Simulation summary

We ran r2SCAN+rVV10 on P-3m1 PtS2(0001) on P63mc CdS(10-10) and found that its work of separation is 0.276 J/m², its shortest distance across is 3.02 Å and its interface dipole is -0.279 eV.
When a ZrS₂(0001)/B₆As(0001) junction is calculated with r2SCAN+rVV10, the work of separation is 1.55 J/m², the shortest distance across is 1.90 Å and the interface dipole is 1.44 eV.
We ran r2SCAN+rVV10 on Im-3m Mo(110) on C2/m Ga2O3(100) (remark: this method failed a lab check: work of separation) and found that its work of separation is 1.26 J/m².
We ran r2SCAN+rVV10 on a SrSe(100)/ZrCoBi(100) junction and found that its work of separation is 1.45 J/m², its shortest distance across is 2.61 Å and its interface dipole is -1.45 eV.
When a W₂C(010)/Mg₃Sb₂(0001) junction is calculated with r2SCAN+rVV10 (remark: this method failed a lab check: work of separation), the work of separation is 2.53 J/m².
When an Al(100)/HfN(100) junction is calculated with r2SCAN+rVV10, the work of separation is 1.86 J/m², the shortest distance across is 2.23 Å and the contact potential is 2.28 eV.
We ran r2SCAN+rVV10 on a HfN(100)/AuZn(110) junction, coincidence cell 2 and found that its work of separation is 2.13 J/m², its shortest distance across is 2.84 Å and its contact potential is -2.68 eV.
We ran r2SCAN+rVV10 on a Cu(100)/YP(100) junction and found that its work of separation is 2.00 J/m², its shortest distance across is 2.42 Å and its contact potential is 0.595 eV.
When a BeO(0001)A/WS₂(0001) junction is calculated with r2SCAN+rVV10, the work of separation is 0.374 J/m², the shortest distance across is 2.94 Å and the interface dipole is 0.0764 eV.
When a ThO₂(110)/bixbyite-type Pr₂O₃(110) junction is calculated with r2SCAN+rVV10, the work of separation is 2.67 J/m², the shortest distance across is 2.30 Å and the interface dipole is 0.454 eV.
When Im-3m K(100) on Cmc21 Bi2GeO5(100) is calculated with r2SCAN+rVV10 (remark: this method failed a lab check: work of separation), the work of separation is 0.956 J/m².
When a SnS₂(0001)/Cs₂SnCl₆(111) junction is calculated with r2SCAN+rVV10, the work of separation is 0.240 J/m², the shortest distance across is 3.71 Å and the interface dipole is 0.220 eV.